Computed values

compound; space group; system; functional; total magnetic moment change ΔM upon vacancy formation [μ_B]
zinc-blende ZnSe; F-43m; neutral selenium vacancy defect (Vac_Se); r²SCAN+rVV10; 0.00
NiIr2; Immm; neutral Ir vacancy; r2SCAN; 0.00